First-principles data

Task: estimate the r2SCAN+rVV10 result for orthorhombic VSe5 (Cmcm, No. 63) (temperature: 600 K) (remark: metallic, and in good metals electrons carry most of the heat; the lattice part leaves out scattering by electrons, so may be too high).
Answer: lattice thermal conductivity κL 2.2 W m-1 K-1, isotope-pure lattice thermal conductivity (LTC) 2.2 W m-1 K-1, lattice thermal conductivity at a crystallite size of 100 nm 1.9 W m-1 K-1, thermal diffusivity of the lattice 1.3 mm²/s, CV per unit volume 1.71 MJ/(m³ K) and heat-capacity-weighted anharmonic linewidth (% of frequency) 4.1

Q: What does r2SCAN give for Ca2Nb2O7 (C2/m) (at 300 K)?
A: The lattice thermal conductivity κL is 5.0 W m-1 K-1, the isotope-pure lattice thermal conductivity (LTC) is 5.0 W m-1 K-1, the lattice thermal conductivity at a crystallite size of 100 nm is 3.5 W m-1 K-1, the thermal diffusivity of the lattice is 2.5 mm²/s, the CV per unit volume is 1.99 MJ/(m³ K) and the heat-capacity-weighted anharmonic linewidth (% of frequency) is 2.9.

Task: estimate the r2SCAN result for tetragonal MgAl2GeN4 (I-42m, No. 121) (temperature: 600 K).
Answer: κL,a 40 W m-1 K-1, lattice thermal conductivity along the b axis 40 W m-1 K-1 and κL,c 39 W m-1 K-1

Task: estimate the r2SCAN result for monoclinic Er(SeO3)F (P21/c, No. 14) (temperature: 300 K).
Answer: lattice thermal conductivity κL 2.9 W m-1 K-1, isotope-pure lattice thermal conductivity (LTC) 2.9 W m-1 K-1, lattice thermal conductivity at a crystallite size of 100 nm 2.2 W m-1 K-1, thermal diffusivity of the lattice 1.2 mm²/s, CV per unit volume 2.49 MJ/(m³ K) and heat-capacity-weighted anharmonic linewidth (% of frequency) 2.2

Q: What does r2SCAN+rVV10 give for trigonal InGaSeS (P-3m1, No. 164) (temperature: 300 K)?
A: The κL,a is 20 W m-1 K-1, the lattice thermal conductivity along the b axis is 20 W m-1 K-1 and the κL,c is 1.6 W m-1 K-1.

Q: What does r2SCAN give for trigonal IrGe4 (P3121, No. 152) (temperature: 300 K) (remark: metallic, and in good metals electrons carry most of the heat; the lattice part leaves out scattering by electrons, so may be too high)?
A: The κL,a is 4.3 W m-1 K-1, the lattice thermal conductivity along the b axis is 4.3 W m-1 K-1 and the κL,c is 4.9 W m-1 K-1.

Q: What does r2SCAN+U give for cubic ZnCoAl4O8 (F-43m, No. 216) (temperature: 300 K)?
A: The lattice thermal conductivity κL is 29 W m-1 K-1, the isotope-pure lattice thermal conductivity (LTC) is 30 W m-1 K-1, the lattice thermal conductivity at a crystallite size of 100 nm is 15 W m-1 K-1, the thermal diffusivity of the lattice is 9.8 mm²/s, the CV per unit volume is 2.97 MJ/(m³ K) and the heat-capacity-weighted anharmonic linewidth (% of frequency) is 0.77.

Task: estimate the r2SCAN result for orthorhombic BaCu2O3 (Cmmm, No. 65) (temperature: 600 K).
Answer: κL,a 4.3 W m-1 K-1, lattice thermal conductivity along the b axis 3.6 W m-1 K-1 and κL,c 1.7 W m-1 K-1

Task: estimate the r2SCAN result for α-disodium disulfide (P-62m, No. 189) (temperature: 300 K).
Answer: lattice thermal conductivity κL 1.9 W m-1 K-1, isotope-pure lattice thermal conductivity (LTC) 1.9 W m-1 K-1, lattice thermal conductivity at a crystallite size of 100 nm 1.6 W m-1 K-1, thermal diffusivity of the lattice 1.1 mm²/s, CV per unit volume 1.73 MJ/(m³ K) and heat-capacity-weighted anharmonic linewidth (% of frequency) 6.1

Q: What does r2SCAN give for α-quartz SiO2 (P3221) (at 600 K)?
A: The lattice thermal conductivity κL is 3.2 W m-1 K-1, the isotope-pure lattice thermal conductivity (LTC) is 3.2 W m-1 K-1, the lattice thermal conductivity at a crystallite size of 100 nm is 3.0 W m-1 K-1, the thermal diffusivity of the lattice is 1.2 mm²/s, the CV per unit volume is 2.72 MJ/(m³ K) and the heat-capacity-weighted anharmonic linewidth (% of frequency) is 4.3.

Task: estimate the r2SCAN result for SrRh2(SeO3)4 (P2/m) (at 300 K).
Answer: κL,a 4.2 W m-1 K-1, lattice thermal conductivity along the b axis 6.2 W m-1 K-1 and κL,c 4.3 W m-1 K-1

Task: estimate the r2SCAN result for monoclinic SrZnB2O5 (C2, No. 5) (temperature: 300 K).
Answer: κL,a 4.2 W m-1 K-1, lattice thermal conductivity along the b axis 2.8 W m-1 K-1 and κL,c 2.2 W m-1 K-1

Task: estimate the r2SCAN+rVV10 result for hexagonal ordered W0.75Mo0.25S2 (P-6m2, No. 187) (temperature: 300 K).
Answer: lattice thermal conductivity κL 120 W m-1 K-1, isotope-pure lattice thermal conductivity (LTC) 160 W m-1 K-1, lattice thermal conductivity at a crystallite size of 100 nm 30 W m-1 K-1, thermal diffusivity of the lattice 64 mm²/s, CV per unit volume 1.93 MJ/(m³ K) and heat-capacity-weighted anharmonic linewidth (% of frequency) 0.14

Q: What does r2SCAN give for monoclinic CsSbO2 (C2/c, No. 15) (temperature: 300 K)?
A: The κL,a is 1.2 W m-1 K-1, the lattice thermal conductivity along the b axis is 0.57 W m-1 K-1 and the κL,c is 2.4 W m-1 K-1.

Q: What does r2SCAN+rVV10 give for monoclinic Sr6Te3Se2S (C2/m, No. 12) (temperature: 600 K)?
A: The lattice thermal conductivity κL is 2.6 W m-1 K-1, the isotope-pure lattice thermal conductivity (LTC) is 2.7 W m-1 K-1, the lattice thermal conductivity at a crystallite size of 100 nm is 2.0 W m-1 K-1, the thermal diffusivity of the lattice is 2.1 mm²/s, the CV per unit volume is 1.25 MJ/(m³ K) and the heat-capacity-weighted anharmonic linewidth (% of frequency) is 2.8.

Q: What does r2SCAN give for CuGa5S8 (P-42m) (at 600 K)?
A: The lattice thermal conductivity κL is 4.3 W m-1 K-1, the isotope-pure lattice thermal conductivity (LTC) is 4.4 W m-1 K-1, the lattice thermal conductivity at a crystallite size of 100 nm is 2.6 W m-1 K-1, the thermal diffusivity of the lattice is 2.2 mm²/s, the CV per unit volume is 1.95 MJ/(m³ K) and the heat-capacity-weighted anharmonic linewidth (% of frequency) is 2.5.

Q: What does r2SCAN give for hexagonal LaZnAl11O19 (P63mc, No. 186) (temperature: 600 K)?
A: The κL,a is 4.2 W m-1 K-1, the lattice thermal conductivity along the b axis is 4.2 W m-1 K-1 and the κL,c is 3.4 W m-1 K-1.

Task: estimate the r2SCAN result for orthorhombic TmPS (Pnma, No. 62) (temperature: 300 K).
Answer: κL,a 7.8 W m-1 K-1, lattice thermal conductivity along the b axis 8.2 W m-1 K-1 and κL,c 3.0 W m-1 K-1

Q: What does r2SCAN give for hexagonal BiPt3O8 (P63mc, No. 186) (temperature: 600 K) (remark: metallic, and in good metals electrons carry most of the heat; the lattice part leaves out scattering by electrons, so may be too high)?
A: The κL,a is 9.0 W m-1 K-1, the lattice thermal conductivity along the b axis is 9.0 W m-1 K-1 and the κL,c is 2.5 W m-1 K-1.

Q: What does r2SCAN give for monoclinic Na3BiMg2O6 (C2/m, No. 12) (temperature: 300 K)?
A: The κL,a is 7.1 W m-1 K-1, the lattice thermal conductivity along the b axis is 6.5 W m-1 K-1 and the κL,c is 4.8 W m-1 K-1.

Task: estimate the r2SCAN result for orthorhombic SrGeS2 (Pmc21, No. 26) (temperature: 600 K).
Answer: κL,a 1.5 W m-1 K-1, lattice thermal conductivity along the b axis 1.1 W m-1 K-1 and κL,c 1.0 W m-1 K-1

Q: What does r2SCAN give for orthorhombic distrontium cerium oxide (Pbam, No. 55) (temperature: 300 K)?
A: The lattice thermal conductivity κL is 6.3 W m-1 K-1, the isotope-pure lattice thermal conductivity (LTC) is 6.3 W m-1 K-1, the lattice thermal conductivity at a crystallite size of 100 nm is 4.1 W m-1 K-1, the thermal diffusivity of the lattice is 2.9 mm²/s, the CV per unit volume is 2.19 MJ/(m³ K) and the heat-capacity-weighted anharmonic linewidth (% of frequency) is 2.3.

Task: estimate the r2SCAN+rVV10 result for rhombohedral K3CuS2 (R-3c, No. 167) (temperature: 300 K).
Answer: κL,a 1.7 W m-1 K-1, lattice thermal conductivity along the b axis 1.7 W m-1 K-1 and κL,c 2.2 W m-1 K-1

Task: estimate the r2SCAN result for trigonal Ba3PdSn2O9 (P-3m1, No. 164) (temperature: 300 K).
Answer: κL,a 2.9 W m-1 K-1, lattice thermal conductivity along the b axis 2.9 W m-1 K-1 and κL,c 2.1 W m-1 K-1

Q: What does r2SCAN+U give for tetragonal MnGaTaO6 (P42nm, No. 102) (temperature: 300 K)?
A: The lattice thermal conductivity κL is 10 W m-1 K-1, the isotope-pure lattice thermal conductivity (LTC) is 10 W m-1 K-1, the lattice thermal conductivity at a crystallite size of 100 nm is 6.0 W m-1 K-1, the thermal diffusivity of the lattice is 3.5 mm²/s, the CV per unit volume is 2.94 MJ/(m³ K) and the heat-capacity-weighted anharmonic linewidth (% of frequency) is 1.7.

Task: estimate the r2SCAN result for monoclinic LaBiO2Se (P21/m, No. 11) (temperature: 600 K).
Answer: κL,a 0.85 W m-1 K-1, lattice thermal conductivity along the b axis 2.1 W m-1 K-1 and κL,c 1.8 W m-1 K-1

Q: What does r2SCAN give for monoclinic Cu2HgGeSe2S2 (C2, No. 5) (temperature: 300 K)?
A: The lattice thermal conductivity κL is 1.4 W m-1 K-1, the isotope-pure lattice thermal conductivity (LTC) is 1.4 W m-1 K-1, the lattice thermal conductivity at a crystallite size of 100 nm is 0.88 W m-1 K-1, the thermal diffusivity of the lattice is 0.80 mm²/s, the CV per unit volume is 1.80 MJ/(m³ K) and the heat-capacity-weighted anharmonic linewidth (% of frequency) is 4.2.

Q: What does r2SCAN+U give for monoclinic La2TiVO6 (P21/c, No. 14) (temperature: 600 K)?
A: The κL,a is 2.8 W m-1 K-1, the lattice thermal conductivity along the b axis is 2.3 W m-1 K-1 and the κL,c is 2.9 W m-1 K-1.

Task: estimate the r2SCAN+rVV10 result for orthorhombic BiCdSe2Br (Pnma, No. 62) (temperature: 300 K).
Answer: κL,a 0.62 W m-1 K-1, lattice thermal conductivity along the b axis 1.1 W m-1 K-1 and κL,c 0.63 W m-1 K-1

Q: What does r2SCAN give for LaLuO3 (Pnma) (at 300 K)?
A: The κL,a is 2.9 W m-1 K-1, the lattice thermal conductivity along the b axis is 2.9 W m-1 K-1 and the κL,c is 2.7 W m-1 K-1.

Q: What does r2SCAN give for Sr10MgRu4O20 (I4/m) (at 300 K)?
A: The κL,a is 3.9 W m-1 K-1, the lattice thermal conductivity along the b axis is 3.9 W m-1 K-1 and the κL,c is 3.4 W m-1 K-1.

Q: What does r2SCAN+rVV10 give for rhombohedral BiSbTe3 (R3m, No. 160) (temperature: 600 K)?
A: The κL,a is 0.97 W m-1 K-1 and the lattice thermal conductivity along the b axis is 0.97 W m-1 K-1.